DFT-r2SCAN run on monoclinic HfO2 (P21/c), Si on Hf's site next to a vacancy of Hf, charge -4, C1 symmetry, local vibrational mode: the 2nd highest of 3, mainly a stretch of O-Si finished: share of the mode's kinetic energy (on an O 1.58 Å from the defect's Si, the higher in share of 2 such) = 0.53, share of the mode's kinetic energy (on an O 1.58 Å from the defect's Si, the lower in share of 2 such) = 0.28, share of the mode's kinetic energy (on the defect's Si) = 0.17
DFT-r2SCAN run on 4H-SiC (P63mc), As on Si's site next to Mg on Si's site, 4H polytype, charge +1, Cs symmetry, local vibrational mode: the 3rd highest of 4, mostly of atoms other than the defect's Mg, in a phonon gap finished: share of the mode's kinetic energy (on a C 2.10 Å from the defect's Mg) = 0.58, share of the mode's kinetic energy (on a nearby Si) = 0.07, share of the mode's kinetic energy (on the defect's Mg) = 0.04
DFT-r2SCAN run on beta-silicon nitride, V_N-Mg_Si complex, charge -1, Cs symmetry, local vibrational mode: the 2nd highest of 2, mostly of atoms other than the defect's Mg (remark: may lie within the host's longitudinal optical band) finished: share of the mode's kinetic energy (on an N 1.94 Å from the defect's Mg, the higher in share of 2 such) = 0.41, share of the mode's kinetic energy (on an N 1.94 Å from the defect's Mg, the lower in share of 2 such) = 0.29, share of the mode's kinetic energy (on an N 1.96 Å from the defect's Mg) = 0.02
DFT-r2SCAN run on alpha-quartz silicon dioxide, Naᵢ-C_Si complex, charge +1, C1 symmetry, local vibrational mode: the 3rd highest of 5, in a phonon gap finished: share of the mode's kinetic energy (on an O 1.37 Å from the defect's C) = 0.03, angle of the motion from the c axis (for the defect's C) = 63 degrees
DFT-r2SCAN run on diamond cubic Si (Fd-3m), interstitial H next to interstitial H, charge 0, nearly D2d symmetry, local vibrational mode: the highest of 4, mainly a stretch of H-H finished: share of the mode's kinetic energy (on one of the defect's two H) = 0.50, share of the mode's kinetic energy (on the other of the defect's two H) = 0.50, angle of the motion from a ⟨100⟩ direction (for the other of the defect's two H) = 5 degrees
DFT-r2SCAN run on bixbyite indium sesquioxide (Ia3̄), Hᵢ-Si_In complex, charge +2, C1 symmetry, local vibrational mode: the 2nd highest of 7, a bend or wag of H across its bond to O finished: share of the mode's kinetic energy (on the defect's H) = 0.94, share of the mode's kinetic energy (on an O 0.98 Å from the defect's H) = 0.04, angle of the motion from a ⟨110⟩ direction (for the defect's H) = 26 degrees
DFT-r2SCAN run on α-aluminium oxide (R3̄c), Hᵢ-C_Al complex, charge 0, C3 symmetry, local vibrational mode: the highest of 4, mainly a stretch of C-H finished: share of the mode's kinetic energy (on the defect's H) = 0.93, share of the mode's kinetic energy (on the defect's C) = 0.07, angle of the motion from the c axis (for the defect's H) = 0 degrees
DFT-r2SCAN run on cubic diamond (carbon), Hᵢ center, charge -1, D3d symmetry, local vibrational mode: the highest of 2 finished: share of the mode's kinetic energy (on the defect's H) = 0.97, angle of the motion from a ⟨111⟩ direction (for the defect's H) = 1 degrees
DFT-r2SCAN run on wurtzite GaN (P63mc), Sn on Ga's site next to interstitial H, charge 0, Cs symmetry, local vibrational mode: the 2nd highest of 3 finished: share of the mode's kinetic energy (on the defect's H) = 0.94, angle of the motion from the c axis (for the defect's H) = 89 degrees
DFT-r2SCAN run on monoclinic ZrO2 (P21/c), Sc on Zr's site next to interstitial H, charge 0, C1 symmetry, local vibrational mode: the 2nd highest of 3, a bend or wag of H across its bond to O finished: share of the mode's kinetic energy (on the defect's H) = 0.88, share of the mode's kinetic energy (on an O 0.98 Å from the defect's H) = 0.05
DFT-r2SCAN run on beta-Ga2O3 (C2/m), Ti on Ga's site next to interstitial O, charge +1, at a 6-fold site of Ga and a 3-fold site of O, C1 symmetry, local vibrational mode: the only one, mainly a stretch of O-O finished: share of the mode's kinetic energy (on an O 1.49 Å from the defect's O) = 0.54, share of the mode's kinetic energy (on the defect's O) = 0.38